Calculated properties

Calculations on the dissociation of adsorbed SiH2Cl2 into adsorbed SiH2Cl and Cl on Mo(110) with r2SCAN+rVV10//rev-vdW-DF2 (remark: the same calculation in rev-vdW-DF2 missed its lab check; it probably has a faster way to split) yield an activation energy from the adsorbed reactant of 0.01 eV and a transition-state level on the energy profile, with the gas-phase reactant as zero of -2.86 eV.